Calculated properties

Compound & Space group & System & Method & Static dielectric constant κ \\
\hline
BeCd$_4$S$_5$ & I$\bar{4}$ & at 0.5 GPa & r2SCAN & 9 \\
Ca$_2$NI & P6$_3$/mmc & under biaxial strain of +1% in the (10$\bar{1}$0) plane & PBEsol & 15 \\